Relaxed structures from a DFT study of interstitial C at the C core of the Lomer edge dislocation in SiC (F-43m)

They can include metastable forms and reference structures, such as a clean host or a free molecule. Learned potentials proposed many of the starting structures, and made any amorphous part.

The defect in the dipole's cell (C281Si280, charge -1, net moment 1 μB), relaxed in r2SCAN:
561
Lattice="15.3561 -15.482 -1.5404 15.3562 15.482 1.5401 0 0 12.3218" pbc="T T T"
Si 15.319 -13.819 0
C 13.92 -12.653 0
C 16.974 -12.723 0
Si 15.749 -9.397 -0.001
Si 18.831 -9.439 -0.001
Si 12.737 -9.325 -0.001
Si 9.729 -9.215 0
C 20.435 -8.35 -0.001
C 14.275 -8.268 -0.001
C 17.314 -8.304 -0.001
C 8.189 -8.199 0.001
C 11.27 -8.212 0
Si 6.652 -5.165 0
Si 9.726 -5.165 0
Si 12.733 -5.075 0
Si 15.73 -4.988 0
Si 18.827 -4.942 -0.004
Si 21.999 -4.872 -0.017
Si 25.171 -4.933 0.023
C 8.189 -4.179 0
C 5.184 -4.06 0
C 11.195 -4.061 0
C 14.158 -3.907 -0.001
C 17.206 -3.856 -0.004
C 20.341 -3.776 -0.017
C 23.647 -3.782 0.023
C 26.792 -3.812 0.003
Si 7.038 -1.04 0
Si 9.334 -1.041 0
Si 4.184 -0.676 0
Si 12.187 -0.675 0
Si 1.138 -0.581 0
Si 15.23 -0.573 0
Si 18.334 -0.478 0.004
Si 28.751 -0.515 0
Si 21.617 -0.387 -0.001
Si 25.548 -0.383 -0.009
C 15.072 -14.907 1.54
Si 14.075 -11.567 1.54
Si 17.126 -11.63 1.54
C 18.762 -10.558 1.539
C 15.666 -10.49 1.54
C 12.677 -10.379 1.54
Si 8.19 -7.188 1.541
Si 11.273 -7.192 1.541
Si 14.287 -7.198 1.54
Si 17.327 -7.189 1.538
Si 20.441 -7.195 1.537
Si 23.552 -7.208 1.542
C 6.644 -6.178 1.541
C 9.735 -6.179 1.541
C 12.776 -6.121 1.54
C 15.786 -6.083 1.54
C 18.868 -6.072 1.537
C 21.996 -6.031 1.535
Si 8.188 -3.176 1.54
Si 5.254 -3.018 1.54
Si 11.124 -3.018 1.54
Si 14.039 -2.82 1.539
Si 17.096 -2.749 1.534
Si 26.842 -2.675 1.535
Si 20.253 -2.65 1.528
Si 23.553 -2.541 1.507
C 6.773 -2.049 1.541
C 9.603 -2.05 1.54
C 3.935 -1.758 1.54
C 12.441 -1.758 1.539
C 15.457 -1.665 1.538
C 18.553 -1.601 1.533
C 28.54 -1.614 1.538
C 21.768 -1.494 1.549
C 25.328 -1.489 1.534
Si 6.237 1.437 1.54
Si 10.134 1.437 1.541
Si 3.052 1.6 1.54
Si 13.318 1.603 1.541
Si 16.403 1.676 1.541
Si 19.4 1.789 1.542
Si 27.651 1.754 1.538
Si 22.238 2.091 1.54
Si 24.827 2.076 1.536
C 8.184 2.41 1.54
C 4.783 2.657 1.54
C 11.587 2.657 1.541
C 14.748 2.765 1.542
C 26.385 3.041 1.54
C 20.688 3.061 1.549
C 23.542 3.321 1.545
Si 6.625 5.949 1.54
Si 9.755 5.945 1.541
Si 12.905 6.037 1.542
Si 15.981 6.088 1.543
Si 18.993 6.162 1.542
Si 22.003 6.27 1.541
C 8.192 7.108 1.541
C 11.308 7.12 1.543
C 14.42 7.177 1.542
C 17.456 7.218 1.542
C 20.463 7.273 1.541
Si 19.004 10.407 1.541
Si 12.936 10.52 1.545
Si 16.014 10.488 1.541
C 14.539 11.617 1.541
C 17.579 11.574 1.54
C 17.785 2.86 1.556
Si 15.316 -13.821 3.08
C 13.917 -12.655 3.08
C 16.972 -12.724 3.08
Si 15.749 -9.397 3.08
Si 18.831 -9.438 3.079
Si 12.737 -9.325 3.081
Si 9.729 -9.213 3.082
C 14.276 -8.268 3.08
C 17.314 -8.303 3.079
C 20.434 -8.349 3.079
C 8.19 -8.197 3.082
C 11.27 -8.211 3.081
Si 6.651 -5.164 3.081
Si 9.727 -5.164 3.081
Si 12.735 -5.073 3.08
Si 15.733 -4.986 3.079
Si 18.824 -4.943 3.077
Si 21.971 -4.873 3.075
Si 25.124 -4.885 3.081
C 8.189 -4.178 3.081
C 5.181 -4.06 3.081
C 11.197 -4.06 3.08
C 14.162 -3.906 3.079
C 17.213 -3.856 3.077
C 20.338 -3.788 3.073
C 26.754 -3.796 3.08
C 23.55 -3.696 3.074
Si 7.039 -1.04 3.08
Si 9.337 -1.041 3.081
Si 4.18 -0.677 3.08
Si 12.196 -0.676 3.08
Si 1.129 -0.583 3.08
Si 15.248 -0.578 3.078
Si 18.355 -0.507 3.075
Si 28.735 -0.518 3.079
Si 21.537 -0.367 3.073
Si 25.533 -0.373 3.074
C 5.899 0.378 3.08
C 10.473 0.378 3.08
C 2.803 0.516 3.08
C 13.57 0.518 3.08
C 16.657 0.584 3.078
C 19.749 0.689 3.081
C 27.329 0.669 3.079
C 22.715 1.067 3.078
C 24.356 1.06 3.078
Si 8.186 3.58 3.081
Si 4.909 3.764 3.08
Si 11.464 3.762 3.081
Si 14.603 3.855 3.082
Si 17.644 3.931 3.087
Si 20.604 4.103 3.084
Si 26.477 4.092 3.08
Si 23.543 4.283 3.082
C 6.597 4.785 3.08
C 9.777 4.782 3.082
C 12.968 4.921 3.083
C 16.057 5.003 3.086
C 19.049 5.114 3.085
C 22.014 5.27 3.084
C 25.075 5.265 3.082
Si 11.311 8.262 3.09
Si 14.412 8.286 3.083
Si 17.448 8.284 3.082
Si 20.462 8.292 3.081
C 9.772 9.413 3.098
C 12.877 9.397 3.085
C 15.951 9.398 3.082
C 18.958 9.362 3.081
Si 14.644 12.721 3.079
Si 17.697 12.659 3.08
C 16.275 13.812 3.08
C 15.072 -14.907 4.62
Si 14.074 -11.567 4.62
Si 17.125 -11.63 4.62
C 18.762 -10.558 4.619
C 15.665 -10.49 4.619
C 12.675 -10.381 4.621
Si 8.189 -7.186 4.622
Si 11.273 -7.19 4.621
Si 14.287 -7.197 4.62
Si 17.326 -7.19 4.619
Si 20.437 -7.197 4.619
Si 23.544 -7.204 4.621
C 6.643 -6.177 4.621
C 9.735 -6.178 4.621
C 12.777 -6.12 4.62
C 15.787 -6.082 4.619
C 18.866 -6.072 4.618
C 21.99 -6.032 4.62
Si 8.189 -3.176 4.621
Si 5.253 -3.018 4.621
Si 11.125 -3.018 4.62
Si 14.041 -2.82 4.62
Si 17.097 -2.754 4.618
Si 20.256 -2.665 4.616
Si 26.832 -2.671 4.619
Si 23.541 -2.542 4.618
C 6.773 -2.049 4.621
C 9.604 -2.05 4.621
C 3.933 -1.759 4.621
C 12.443 -1.758 4.62
C 15.461 -1.667 4.62
C 18.556 -1.607 4.618
C 28.533 -1.614 4.62
C 21.769 -1.48 4.62
C 25.319 -1.485 4.62
Si 6.236 1.437 4.62
Si 10.138 1.436 4.62
Si 3.05 1.599 4.62
Si 13.325 1.6 4.62
Si 16.415 1.667 4.619
Si 19.432 1.763 4.617
Si 27.648 1.752 4.619
Si 22.248 2.081 4.619
Si 24.828 2.075 4.62
C 8.184 2.409 4.62
C 4.782 2.656 4.62
C 11.591 2.656 4.621
C 14.758 2.76 4.62
C 17.807 2.84 4.622
C 26.384 3.04 4.621
C 20.697 3.052 4.622
C 23.542 3.316 4.622
Si 6.623 5.949 4.621
Si 9.753 5.945 4.622
Si 12.905 6.036 4.624
Si 15.979 6.091 4.623
Si 18.993 6.166 4.622
Si 22.004 6.272 4.622
C 8.188 7.109 4.622
C 11.306 7.118 4.627
C 14.417 7.179 4.623
C 17.454 7.22 4.622
C 20.463 7.275 4.622
Si 19 10.408 4.621
Si 12.914 10.53 4.621
Si 16.003 10.492 4.621
C 14.522 11.62 4.62
C 17.571 11.575 4.621
Si 15.318 -13.82 6.16
C 13.919 -12.654 6.16
C 16.973 -12.724 6.16
Si 15.748 -9.398 6.159
Si 18.83 -9.439 6.16
Si 12.736 -9.325 6.16
Si 9.728 -9.214 6.161
C 14.275 -8.268 6.16
C 17.313 -8.305 6.159
C 20.433 -8.35 6.16
C 8.189 -8.198 6.161
C 11.27 -8.212 6.16
Si 6.651 -5.164 6.161
Si 9.727 -5.164 6.161
Si 12.735 -5.073 6.161
Si 15.732 -4.987 6.16
Si 18.822 -4.944 6.159
Si 21.968 -4.873 6.164
Si 25.124 -4.883 6.163
C 8.189 -4.178 6.161
C 5.181 -4.06 6.161
C 11.196 -4.06 6.161
C 14.162 -3.906 6.16
C 17.212 -3.858 6.16
C 20.337 -3.787 6.162
C 26.754 -3.795 6.161
C 23.545 -3.689 6.169
Si 7.039 -1.04 6.161
Si 9.337 -1.041 6.161
Si 4.18 -0.677 6.161
Si 12.196 -0.676 6.16
Si 1.129 -0.583 6.161
Si 15.247 -0.579 6.16
Si 18.351 -0.51 6.16
Si 28.735 -0.519 6.161
Si 21.549 -0.369 6.162
Si 25.536 -0.374 6.163
C 5.899 0.377 6.161
C 10.473 0.377 6.161
C 2.803 0.515 6.161
C 13.57 0.518 6.161
C 16.656 0.583 6.161
C 19.748 0.685 6.159
C 27.33 0.669 6.161
C 22.719 1.067 6.163
C 24.358 1.06 6.162
Si 8.185 3.579 6.16
Si 4.909 3.764 6.16
Si 11.465 3.761 6.16
Si 14.604 3.853 6.159
Si 17.646 3.929 6.155
Si 20.605 4.103 6.159
Si 26.475 4.089 6.163
Si 23.542 4.279 6.163
C 6.596 4.785 6.16
C 9.776 4.781 6.161
C 12.97 4.918 6.161
C 16.059 5 6.158
C 19.05 5.113 6.16
C 22.015 5.268 6.161
C 25.073 5.263 6.162
Si 11.298 8.275 6.162
Si 14.406 8.289 6.161
Si 17.445 8.286 6.162
Si 20.461 8.294 6.162
C 9.746 9.443 6.163
C 12.866 9.405 6.161
C 15.945 9.4 6.161
C 18.956 9.363 6.162
Si 14.638 12.722 6.161
Si 17.693 12.66 6.161
C 16.271 13.811 6.161
C 15.08 -14.905 7.7
Si 14.074 -11.567 7.701
Si 17.126 -11.63 7.7
C 18.762 -10.559 7.7
C 15.665 -10.49 7.7
C 12.675 -10.38 7.7
Si 8.189 -7.188 7.701
Si 11.272 -7.191 7.701
Si 14.286 -7.199 7.7
Si 17.325 -7.192 7.699
Si 20.44 -7.196 7.701
Si 23.55 -7.207 7.7
C 6.643 -6.179 7.701
C 9.735 -6.179 7.701
C 12.776 -6.121 7.7
C 15.785 -6.084 7.699
C 18.864 -6.076 7.697
C 21.995 -6.03 7.704
Si 8.188 -3.176 7.701
Si 5.253 -3.018 7.701
Si 11.123 -3.018 7.701
Si 14.037 -2.82 7.701
Si 17.091 -2.754 7.702
Si 20.251 -2.66 7.709
Si 26.844 -2.676 7.705
Si 23.557 -2.536 7.73
C 6.773 -2.049 7.701
C 9.603 -2.05 7.701
C 3.935 -1.758 7.701
C 12.44 -1.757 7.701
C 15.455 -1.666 7.702
C 18.546 -1.602 7.703
C 28.54 -1.614 7.702
C 21.755 -1.47 7.715
C 25.331 -1.489 7.706
Si 6.237 1.437 7.7
Si 10.134 1.437 7.7
Si 3.052 1.599 7.7
Si 13.318 1.602 7.7
Si 16.401 1.674 7.698
Si 19.398 1.792 7.685
Si 27.651 1.753 7.702
Si 22.242 2.087 7.703
Si 24.823 2.066 7.71
C 8.184 2.409 7.7
C 4.782 2.657 7.7
C 11.587 2.656 7.7
C 14.75 2.763 7.7
C 17.788 2.853 7.691
C 26.381 3.036 7.704
C 20.69 3.056 7.696
C 23.542 3.314 7.704
Si 6.622 5.949 7.7
Si 9.753 5.945 7.7
Si 12.904 6.036 7.698
Si 15.98 6.088 7.699
Si 18.992 6.163 7.701
Si 22.003 6.271 7.702
C 8.188 7.11 7.7
C 11.305 7.12 7.697
C 14.417 7.177 7.699
C 17.454 7.218 7.7
C 20.462 7.274 7.701
Si 18.999 10.408 7.702
Si 12.914 10.53 7.701
Si 16.003 10.492 7.701
C 14.521 11.62 7.701
C 17.571 11.575 7.701
Si 15.32 -13.819 9.241
C 13.92 -12.653 9.241
C 16.974 -12.723 9.241
Si 15.748 -9.398 9.24
Si 18.831 -9.439 9.24
Si 12.736 -9.325 9.241
Si 9.728 -9.214 9.241
C 20.435 -8.351 9.24
C 14.275 -8.268 9.24
C 17.314 -8.304 9.24
C 8.188 -8.199 9.241
C 11.269 -8.212 9.241
Si 6.652 -5.165 9.241
Si 9.726 -5.165 9.241
Si 12.732 -5.075 9.241
Si 15.728 -4.989 9.239
Si 18.82 -4.951 9.237
Si 25.164 -4.922 9.224
C 8.189 -4.179 9.241
C 5.184 -4.06 9.241
C 11.194 -4.061 9.241
C 14.157 -3.907 9.241
C 17.204 -3.858 9.241
C 20.332 -3.793 9.243
C 23.627 -3.752 9.228
C 26.79 -3.81 9.239
Si 7.038 -1.04 9.241
Si 9.335 -1.041 9.241
Si 4.184 -0.676 9.241
Si 12.187 -0.675 9.241
Si 1.137 -0.582 9.241
Si 15.227 -0.574 9.241
Si 18.307 -0.492 9.236
Si 28.751 -0.516 9.241
Si 25.559 -0.385 9.25
Si 21.388 -0.273 9.19
C 5.901 0.378 9.241
C 10.468 0.379 9.241
C 2.807 0.517 9.241
C 13.558 0.521 9.241
C 16.629 0.593 9.239
C 19.673 0.739 9.212
C 27.34 0.67 9.241
C 24.344 1.035 9.248
C 22.685 1.066 9.247
Si 8.185 3.579 9.241
Si 4.909 3.764 9.241
Si 11.463 3.763 9.241
Si 14.6 3.855 9.24
Si 17.642 3.929 9.239
Si 20.602 4.099 9.242
Si 26.475 4.09 9.242
Si 23.54 4.281 9.243
C 6.596 4.785 9.24
C 9.776 4.782 9.24
C 12.967 4.921 9.24
C 16.056 5.001 9.239
C 19.048 5.111 9.24
C 22.011 5.268 9.24
C 25.073 5.264 9.241
Si 11.308 8.265 9.234
Si 14.412 8.285 9.239
Si 17.448 8.283 9.241
Si 20.461 8.291 9.242
C 9.767 9.421 9.229
C 12.876 9.398 9.237
C 15.95 9.397 9.24
C 18.958 9.362 9.241
Si 14.644 12.721 9.242
Si 17.697 12.659 9.242
C 16.275 13.812 9.242
Si 21.99 -4.871 9.256
C 21.284 -1.269 10.733
C 15.081 -14.904 10.782
Si 14.075 -11.567 10.781
Si 17.126 -11.63 10.781
C 18.763 -10.558 10.781
C 15.666 -10.49 10.781
C 12.675 -10.38 10.78
Si 8.189 -7.189 10.782
Si 11.272 -7.192 10.781
Si 14.287 -7.198 10.781
Si 17.327 -7.191 10.78
Si 20.441 -7.198 10.78
Si 23.557 -7.21 10.781
C 6.644 -6.179 10.782
C 9.735 -6.18 10.782
C 12.776 -6.121 10.781
C 15.785 -6.084 10.781
C 18.868 -6.075 10.78
C 22.001 -6.041 10.779
Si 8.187 -3.177 10.782
Si 5.257 -3.019 10.782
Si 11.117 -3.019 10.782
Si 14.018 -2.82 10.781
Si 17.039 -2.746 10.781
Si 23.905 -2.667 10.792
Si 26.952 -2.685 10.782
Si 20.092 -2.645 10.766
C 6.774 -2.049 10.782
C 9.599 -2.05 10.782
C 3.942 -1.758 10.782
C 12.428 -1.756 10.781
C 15.422 -1.662 10.781
C 18.454 -1.586 10.778
C 28.597 -1.615 10.781
C 25.508 -1.52 10.78
Si 6.238 1.438 10.781
Si 10.132 1.438 10.782
Si 3.053 1.6 10.781
Si 13.313 1.604 10.782
Si 16.395 1.677 10.783
Si 19.397 1.788 10.801
Si 27.651 1.754 10.782
Si 22.236 2.083 10.789
Si 24.82 2.071 10.78
C 8.184 2.41 10.781
C 4.783 2.657 10.781
C 11.585 2.658 10.781
C 14.744 2.766 10.782
C 17.783 2.855 10.778
C 26.381 3.037 10.779
C 20.687 3.056 10.782
C 23.537 3.317 10.779
Si 6.624 5.949 10.781
Si 9.755 5.945 10.78
Si 12.905 6.037 10.78
Si 15.981 6.087 10.781
Si 18.992 6.161 10.782
Si 22.002 6.269 10.782
C 8.192 7.108 10.78
C 11.307 7.12 10.779
C 14.419 7.176 10.781
C 17.455 7.217 10.781
C 20.462 7.272 10.782
Si 19.004 10.407 10.782
Si 12.935 10.52 10.778
Si 16.013 10.488 10.781
C 14.538 11.617 10.781
C 17.579 11.574 10.782
C 22.671 -1.469 11.077
C 5.901 0.378 12.322
C 10.467 0.379 12.322
C 2.807 0.517 12.322
C 13.557 0.522 12.322
C 16.628 0.594 12.322
C 27.342 0.671 12.321
C 22.718 1.098 12.33
C 24.363 1.062 12.319
Si 8.186 3.58 12.322
Si 4.91 3.764 12.321
Si 11.463 3.763 12.322
Si 14.599 3.855 12.323
Si 17.642 3.928 12.327
Si 20.601 4.099 12.325
Si 26.475 4.09 12.32
Si 23.54 4.279 12.322
C 6.597 4.785 12.321
C 9.777 4.783 12.322
C 12.967 4.922 12.322
C 16.056 5.001 12.323
C 19.047 5.111 12.323
C 22.012 5.267 12.322
C 25.072 5.263 12.321
Si 11.312 8.264 12.321
Si 14.415 8.284 12.322
Si 17.449 8.283 12.322
Si 20.462 8.291 12.322
C 9.773 9.42 12.322
C 12.881 9.397 12.322
C 15.953 9.397 12.322
C 18.959 9.361 12.322
Si 14.68 12.719 12.322
Si 17.709 12.659 12.322
C 16.295 13.813 12.322
C 19.673 0.759 12.352
